Calculations on BaU2Te5 [I4/mcm, No. 140] with r²SCAN+rVV10 yield an effective hole mass parallel to the ab plane of 0.34 mₑ and a hole mass parallel to the c-axis of 0.97 mₑ. Calculations on I-Cu2WSe4 with r²SCAN+rVV10 yield an effective hole mass parallel to the ab plane of 0.81 mₑ and a hole mass parallel to the c-axis of 2.5 mₑ. Calculations on Zr2ON2 [Cc, No. 9] with r2SCAN yield a hole eff. mass (14° from ab-plane normal) of 1.4 mₑ, a hole mass 14° off the a-axis of 2.3 mₑ and a mh* along b of 2.5 mₑ. With r2SCAN, we obtain for Cs2CaZnF6 [P-3m1, No. 164] an effective hole mass parallel to the ab plane of 23 mₑ and a hole mass parallel to the c-axis of 44 mₑ. Calculations on LiAc4RhO8 [Cmmm, No. 65] with r2SCAN yield a mh* along b of 12 mₑ and a hole effective mass along [100] of 23 mₑ. With r²SCAN+rVV10, we obtain for C22H14F2 [P-1, No. 2] a hole mass 16° off the a-axis of 10 mₑ, a hole mass mh at 16° off the b-axis of 21 mₑ and a hole eff. mass (13° from ab-plane normal) of 30 mₑ. Calculations on K3Er2ScSe6 [C2/m, No. 12] with r²SCAN+rVV10 yield a hole effective mass along [100] of 0.47 mₑ, a mh* along b of 0.47 mₑ and an out-of-plane hole effective mass (⊥ ab) of 3.2 mₑ. Calculations on Na2HfS3 [C2/m] with r2SCAN yield a hole effective mass along [100] of 0.61 mₑ, a mh* along b of 0.81 mₑ and an out-of-plane hole effective mass (⊥ ab) of 5.2 mₑ. With r²SCAN+rVV10, we obtain for NaMgSbS3 [P21/m] an effective mass of holes at an angle of 3° to [101] of 0.44 mₑ, a mh* along b of 0.71 mₑ and an effective mass of holes at an angle of 17° to [10−1] of 2.9 mₑ. With r2SCAN, we obtain for CdSeO3 [P2_1/c, No. 14] a valence-band hole effective mass at an angle of 18° to c of 3.2 mₑ, a mh* (18° from a*) of 5.0 mₑ and a mh* along b of 8.0 mₑ. Calculations on Rb2KMn3Br9 [R-3m] with r²SCAN+U+rVV10 yield an effective hole mass parallel to the ab plane of 2.4 mₑ. Calculations on Ba2CrPaS6 [P2_1/c, No. 14] with r2SCAN yield a hole eff. mass (7° from ab-plane normal) of 1.7 mₑ, a hole mass 7° off the a-axis of 2.0 mₑ and a mh* along b of 2.2 mₑ.